Simulation summary

Q: What does rev-vdW-DF2//r2SCAN+rVV10 give for the etch step (*O)2SiF2 + CH3F(g) → (*O)SiF3 + *OCH3 (CH3F breaking the Si-O back bond; once the site has reacted with 1 HF) on amorphous SiO2 with 4.1 F per nm² (at the Si that starts bonded to F at 1.56, F at 1.57, O at 1.60 and O at 1.60 Å, whose 1.60 Å bond breaks, 1.45 nm² cell) (remark: not checked against measurements; one patch of a glass that a learned potential made; one site of one small amorphous model; the surface is metastable, as it has a lower form)?
A: The adsorption energy ΔE<sub>ads</sub> of the unreacted species (more negative = more strongly bound) is -0.28 eV and the ΔE (separated reactants → product) is -0.41 eV.